Calculated properties

We ran RPBE//r2SCAN+rVV10 on the etch step (*O)2SiF2 + HF(g) + H2O(g) → (*O)SiF3 + *OH + H2O(g) (HF breaking the Si-O back bond, with H2O as the proton's relay; once the site has reacted with 1 HF) on α-cristobalite SiO2(101) with 4.9 F per nm² (1.63 nm² cell) (remark: not checked against measurements; a better way to the gas may need less) and found that its energy change on desorption of the gaseous product is 0.16 eV.